Computed values

Formula  System  Theory  Remark  Result
S substituting for Si at the coincidence interface of C54 TiSi2(001) with bcc Ta(110)  solute areal density 1/(1.18 nm²), lattice-matched with 6:15 surface cells at a relative rotation of 10.7°, Ta lattice strained 1.6% and 0.2%, lattice parameters ordered a < b < c  PBEsol  not checked against measurements; an idealized interface, with no sites tried inside the Ta  segregation energy from a substitutional site in bulk TiSi2 (negative if bound) (most stable site) -0.59 eV
S substituting for Ti at the coincidence interface of C54 TiSi2(001) with Si-terminated 3C-SiC(111)  one solute atom per 0.59 nm², matched at 3:7 surface cells, rotated by 10.7°, SiC strained by 1.6% and 1%, with a the shortest axis and c the longest  r2SCAN  not checked against measurements; an idealized interface, with no sites tried inside the SiC; the solute relaxes over 1 Å off that site  segregation energy from a substitutional site in bulk TiSi2 (negative if bound) (most stable site) -2.78 eV
substitutional Al on Si sites at the (131) twin boundary of C54-TiSi2  Γ = 1/0.73 atoms/nm², orthorhombic axes labelled so that a < b < c  PBEsol  not checked against measurements  segregation energy from a substitutional site in bulk TiSi2 (negative if bound) (most stable site) -0.26 eV
S substituting for Ti at the metastable form of the coincidence interface of C54 TiSi2(001) with N-terminated TiN(111)  substituting for Ti 2.1 Å from the interface plane, one solute atom per 1.38 nm², matched at 7:19 surface cells, rotated by 4.2°, TiN strained by -3.1% and -3.6%, with a the shortest axis and c the longest  r2SCAN  not checked against measurements; an idealized interface, with no sites tried inside the TiN; the clean interface may be only metastable; the solute relaxes over 1 Å off that site  segregation energy from a substitutional site in bulk TiSi2 (negative if bound) -2.05 eV
As substituting for Si at the coherent interface of C54 TiSi2(001) with O-terminated α-quartz SiO2(0001)  substituting on the most open Si site, one solute atom per 0.59 nm², matched at 1:1 surface cells, rotated by 0.1°, SiO2 strained by -2.9% and -3.4%, with a the shortest axis and c the longest  r2SCAN  not checked against measurements; an idealized interface, with no sites tried inside the SiO2  segregation energy from a substitutional site in bulk TiSi2 (negative if bound) -0.48 eV
Ti substituting for Si at the coincidence interface of C54 TiSi2(001) with Ta-terminated WC-type TaN(0001)  1.38 nm² per antisite atom, 7:19 coincidence of surface unit cells, 4.2° in-plane rotation, strain in TaN of -1.2% and -1.8%, a-axis shortest and c-axis longest  r2SCAN  not checked against measurements; an idealized interface, with no sites tried inside the TaN; the host has moments that may be an artifact; the antisite atom relaxes over 1 Å off that site  segregation energy from a substitutional site in bulk TiSi2 (negative if bound) (most stable site) -1.00 eV
Si substituting for Ti at the coincidence interface of C54 TiSi2(001) with Ru(0001)  substituting on the most open Ti site, one antisite atom per 0.79 nm², matched at 1:3 surface cells, rotated by 29.9°, Ru strained by 2% and 1.4%, with a the shortest axis and c the longest  r2SCAN  not checked against measurements; an idealized interface, with no sites tried inside the Ru  segregation energy from a substitutional site in bulk TiSi2 (negative if bound) -0.61 eV
S substituting for Si at the coincidence interface of C54 TiSi2(001) with two sheets of graphene  substituting for Si 1.4 Å from the interface plane, one solute atom per 0.59 nm², matched at 1:4 surface cells, rotated by 0.1°, graphene strained by -2.8% and -3.4%, with a the shortest axis and c the longest  r2SCAN+rVV10  not checked against measurements; an idealized interface, with no sites tried inside the graphene; the solute relaxes over 1 Å off that site  segregation energy from a substitutional site in bulk TiSi2 (negative if bound) 0.12 eV